Simulation summary

formula, symmetry, functional, remark, formation energy [eV/atom]
Na2Sr6BiSbO12, No. 148, SevenNet-l3i5 (machine-learned potential), -, -2.2
Ga4TeSe2S, P3m1, SevenNet-l3i5+D3(BJ) (machine-learned potential), -, -0.5
magnesium silicon nitride, No. 166, SevenNet-0+D3(BJ) (machine-learned potential), -, -1.1
ordered W0.25Mo0.75Te2, No. 25, r2SCAN+rVV10, doubtful: it includes the strain energy of another functional's geometry, -0.2
Pt4C, Pm-3m, DFT-LDA, doubtful: it includes the strain energy of another functional's geometry, 0.5
lead metastannate, No. 127, vdW-DF-cx, -, -1.6
IrNi3Cu2Al4, No. 156, GGA-PBEsol, -, -0.4
cadmium indium selenide, No. 121, MACE-MPA-0 (machine-learned potential), -, -0.6
Ca2HfSnO6, No. 38, WC, doubtful: it includes the strain energy of another functional's geometry, -2.8
Ba2ScTaO6, No. 123, GGA-PBE, doubtful: it includes the strain energy of another functional's geometry, -3.1
GeC3O8, No. 5, r2SCAN meta-GGA, -, -1.1
NiCu3, No. 166, PET-OMat-S (machine-learned potential), -, 0.0